Calculated properties

At the WC level, Nb$_{3}$Si$_{2}$ (P4/mbm, no. 127) shows a density of states within about 0.4 eV of the Fermi level of 0.596 states/eV per atom.

At the DFT (PBEsol) level, a Cd-for-Sn substitution (CdSn) in SnIn$_{6}$ (R$\bar{3}$, no. 148) (1 in 5) shows a density of states within about 0.4 eV of the Fermi level of 0.510 states/eV per atom.

According to TM, a neutral Bi-on-Te antisite (site 2 of 2) in Ag5BiTe6 (C2/m) (36-atom cell) (remark: doubtful: the cells may differ in a second way, such as a distortion that only some of them made, so their differences needn't come from the stated change) has a density of states within about 0.4 eV of the Fermi level of 0.484 states/eV per atom.

At the DFT-LDA level, a neutral Ti antisite on the Ta site (TiTa) (site 2 of 2) in TiNb$_{2}$Ta$_{3}$C$_{6}$ (P$\bar{1}$, no. 2) (24-atom cell) shows a density of states within about 0.4 eV of the Fermi level of 0.343 states/eV per atom.